compound; symmetry; theory; remark; result; lab value
SrIrAl4; Pmma; DFT (r2SCAN); -; bulk modulus 70 GPa; -
Ca2TiSn2O8; No. 12; r2SCAN+SOC; -; "valence-band spin splitting Δv 0.00 meV; valence-band spin-splitting coefficient α 0.00 eV Å; spin splitting ΔCB 0.00 meV; spin-splitting coefficient α for conduction electrons 0.00 eV Å"; -
Pt(HF2)F4; No. 12; r2SCAN+rVV10; -; "AFM–PM transition temperature TN 24 K; mean-field critical temperature 40 K; Weiss constant θ -19 K; magnon band width 26 meV; max. magnon speed 12 km s⁻¹; smallest spin wave velocity 3.1 km s⁻¹"; -
Ca3Y2UAs6; No. 12; r2SCAN+rVV10; -; "electron effective mass along [010] 13 m_e; me* (3° from [100]) 16 m_e; effective electron mass at 3° to the ab-plane normal 21 m_e"; -
C12H9Br2IN2Zn; No. 2; r2SCAN+rVV10; -; enthalpy of formation -0.08 eV atom⁻¹; -
Li2ScSbO; P4/mmm; DFT (r2SCAN); -; average interband ε₂ between 800 and 2500 nm 7.6; -
RbCeCdSe3; No. 63; r2SCAN+rVV10; -; "VBM-referenced center of mass of the occupied Cd 4d partial DOS -9.29 eV; number of electrons in occupied 4p states per Se atom 4.9; VBM-referenced center of mass of the occupied Se 4p partial DOS -2.74 eV"; -
SrIn6Sn2; No. 164; DFT (r2SCAN); -; "number of electrons in occupied 5p states per Sn atom 2.7; centre of gravity of the occupied Sn 5p states with respect to the Fermi energy -2.67 eV"; -
RbNb2PSe10; Pc; r2SCAN+rVV10; -; energy separation ΔE to the next valence band 0.00 eV; -
K2NpO2Cl4; C2/m; hybrid DFT (HSE06); -; magnitude of the largest Np magnetic moment within atomic spheres 0.81 μB; -
4H-silicon carbide; No. 186; DFT (r2SCAN); -; "effective mass of electrons in the (001) plane 0.38 m_e; electron effective mass along the c axis 0.34 m_e"; electron mass 0.42 m_e (4H, in the basal plane, 300 K, average perpendicular to c), electron mass 0.33 m_e (4H, along c, 298 K)
LaSn5; Immm; DFT (r2SCAN); -; enthalpy of formation -0.34 eV atom⁻¹; -
Be2TeSe; No. 122; DFT (r2SCAN); -; energy separation ΔE to the next valence band 0.01 eV; -
La6As3P2S; No. 12; r2SCAN+rVV10; -; C46 -9.4 GPa; -
Na2CuV2O4F6·2H2O; No. 14; r2SCAN+U; -; V/N 10.4 A^3/atom; -
Mn2Pt9As; No. 123; DFT (r2SCAN); -; "number of electrons in occupied 3d states per Mn atom 5.5; centre of gravity of the occupied Mn 3d states with respect to the Fermi energy -2.90 eV; number of electrons in occupied 5d states per Pt atom 9.0; centre of gravity of the occupied Pt 5d states with respect to the Fermi energy -3.48 eV; number of electrons in occupied 4s states per As atom 1.8; centre of gravity of the occupied As 4s states with respect to the Fermi energy -11.43 eV"; -
C12H28Cl2CuN4O2; No. 2; r2SCAN+rVV10; -; "me* (22° from [100]) 34 m_e; me* at 17° from the (010) plane normal 46 m_e"; -
Sc2ZrRh; No. 44; DFT (r2SCAN); metallic, and in good metals electrons carry most of the heat; "K/μ 1.75; longitudinal speed of sound 5.23 km s⁻¹; transverse acoustic velocity 2.98 km s⁻¹; average sound speed v_avg 3.31 km s⁻¹; Debye temperature (ΘD) 361 K; κL,min 0.84 W/(m·K)"; -
TlCuTiTe3; P21/m; hybrid DFT (HSE06); -; "theoretical Eg^dir 0.55 eV; theoretical energy gap including spin-orbit interaction 0.32 eV; theoretical Eg^dir (with SOC) 0.40 eV"; -
MnNiPtZn; I-4m2; DFT (r2SCAN); -; "size of the Ni NMR quadrupolar coupling CQ 9.57 MHz; highest NQR transition frequency for Ni 4.78 MHz; principal component of the electric field gradient at the zinc site -1.02 ×10²¹ V/m²; quadrupole asymmetry parameter for zinc 0.00; size of the Zn NMR quadrupolar coupling CQ 3.02 MHz; highest NQR transition frequency for Zn 0.906 MHz"; -
LaPdCuGe2; No. 119; DFT (r2SCAN); -; "size of the Cu NMR quadrupolar coupling CQ 0.351 MHz; highest NQR transition frequency for Cu 0.175 MHz; principal component of the electric field gradient at the germanium site 7.00 ×10²¹ V/m²; quadrupole asymmetry parameter for germanium 0.14; size of the Ge NMR quadrupolar coupling CQ 33.2 MHz; highest NQR transition frequency for Ge 5.52 MHz"; -
NiMnSbO6; P-31c; r2SCAN+U; -; "principal component of the electric field gradient at the nickel site 0.26 ×10²¹ V/m²; quadrupole asymmetry parameter for nickel 0.00; size of the Ni NMR quadrupolar coupling CQ 1.01 MHz; highest NQR transition frequency for Ni 0.504 MHz; principal component of the electric field gradient at the manganese site 0.99 ×10²¹ V/m²; quadrupole asymmetry parameter for manganese 0.00"; -
Ba2FeCmO6; Fm-3m; r2SCAN+U; -; "principal component of the electric field gradient at the barium site 0.00 ×10²¹ V/m²; principal component of the electric field gradient at the iron site 0.00 ×10²¹ V/m²; Cm EFG Vzz 0.00 ×10²¹ V/m²; principal component of the electric field gradient at the oxygen site 8.10 ×10²¹ V/m²; quadrupole asymmetry parameter for oxygen 0.00; size of the O NMR quadrupolar coupling CQ 5.01 MHz"; -
spinel Yb2MnSe4; -; r2SCAN+rVV10; -; "ħω_p 0.86 eV; rms electron group velocity at EF 1.12 ×10⁵ m/s; ρ0 × λ 95.7 ×10⁻¹⁶ Ω m²; transport spin polarization Pt 70 %"; -